DFT results

Formula	Symmetry	Functional	Surface energy [J/m²]
SrSn₃O₄(213̄0) surface	P6̄2c, No. 190	r²SCAN	0.5
In₃AsP₂(141) surface	Imm2, No. 44	r²SCAN	0.8
Ca₃In₂As₄(100) surface	Pnnm, No. 58	r²SCAN+rVV10	0.7
NaCd₃O₄(010) surface	Cmmm, No. 65	r²SCAN	0.6